| compound | symmetry | system | theory | remark | dislocation binding energy with the Fermi level at the middle of the band gap, positive if attractive, defect charge +2 in the bulk and 0 at the dislocation core [eV] | defect–dislocation interaction energy at defect charge q = 0, with attraction counted as positive [eV] |
|---|---|---|---|---|---|---|
| Si (silicon) | Fd-3m | Ge_i at the interstitial-type Frank partial, Burgers vector 1/3⟨111⟩, line along ⟨110⟩, fault plane (111), core structure: 5/7 ring, with every atom fourfold, one defect per 15.4 Å of line | DFT-r2SCAN | this method missed its lab check; the core shifts or is rebuilt, so it depends on the defects' spacing | 2.98 | 3.04 |